DFT results

optB88-vdW//rev-vdW-DF2 gives the Langmuir–Hinshelwood step acac(a) + NH$_3$(a) → Hacac(a) + NH$_2$(a) over Ru(0001) (Hacac: acetylacetone (enol), acac: acetylacetonate) (remark: the same calculation in rev-vdW-DF2 missed its lab check; a lower minimum lies just before the saddle) a transition-state energy relative to the separately adsorbed reactants of 1.03 eV. r²SCAN+rVV10//rev-vdW-DF2 gives the reaction of adsorbed MoI with adsorbed H to give adsorbed Mo and adsorbed HI on the (111) surface of molybdenum (remark: the same calculation in rev-vdW-DF2 missed its lab check) a transition-state energy relative to the separately adsorbed reactants of 2.73 eV. r²SCAN+rVV10//rev-vdW-DF2 gives the reaction acac* + CH3CH2OH* → Hacac* + CH3CH2O* on Rh(111) (Hacac: acetylacetone (enol), acac: acetylacetonate) (remark: the same calculation in rev-vdW-DF2 missed its lab check; a lower minimum lies just before the saddle; the slab's lower magnetic state isn't used) a transition-state energy relative to the separately adsorbed reactants of 0.14 eV.